Calculated properties

| crystal | space group | system | expt. | method | electron affinity [eV] |
|---|---|---|---|---|---|
| LiMgN | F-43m | (110) surface, 3.5 Å film | - | WC | 2.0 |
| NbS2H | No. 160 | two-dimensional crystal, 1 monolayer | - | HSE06+D3 | 3.9 |
| CdHg4Se2Te3 | R3m | (11-20) surface, 9.0 Å film | - | DFT-PBEsol | 4.4 |
| SrBiO2Br | P21/m | (010) surface, 8.5 Å film | - | DFT-r2SCAN | 2.3 |
| cubic ceria(111) surface | - | 6.2 Å thin film | CeO2 (Fm-3m): electron affinity 4 eV (from conduction band minimum versus vacuum) | HSEsol | 3.7 |
| Sc2Te3 | P21/m | (010) surface, 10.1 Å film | - | MS1 | 4.3 |
| bismuth sulfobromide | No. 11 | two-dimensional crystal, 5-layer stack | - | HSE06+D3 | 4.7 |
| Mg2Cd2STe3 | Cm | (010) surface, 4.4 Å film | - | TASK | 2.2 |
| Cu2CdSiS3Se | Cm | (010) surface, 15.5 Å film | - | DFT-HSE06 | 4.0 |
| Na3Ba3As2Bi | - | (10-10) film, about 7 Å thick (on the ordered crystal's own axes), with Ca for the outermost Ba | - | HLE17 | 2.7 |
| Y2CF2 | - | (11-20) film, about 7 Å thick (on the ordered crystal's own axes), with Bi for the outermost Y | - | DFT-HSE06 | 2.6 |
| ordered Hg0.5Zn0.5S0.25Te0.75(010) surface | No. 8 | 10.8 Å thin film | - | DFT-r2SCAN | 4.2 |
| beryllium diphosphide(100) surface | No. 14 | 7.9 Å thin film | - | DFT (LDA) | 4.3 |
| Hf2SnSe6 | - | sheet | - | DFT-HSE06 | 5.5 |
| SbAsTe3 | No. 62 | two-dimensional crystal, 3-layer stack | - | r2SCAN+D3(BJ)-ATM | 4.2 |
| lithium metasilicate(110) surface | No. 36 | 9.3 Å thin film | - | HSE06@PBE | 1.2 |